We ran B3LYP-D4/C-PCM on the second reaction intermediate (IM2) in the aqueous-phase Ga–P scission of the GaP model cluster Ga(OH)2(H2O)-PH2 by H3PO4 (2 further explicit waters, etchant at 1 mol/L, a path on which the metal first binds the new group; at this point: with the bond whole and a new group other than water on the metal) and found that its internuclear distance of the scissile Ga–P bond to the leaving group is 2.660 Å.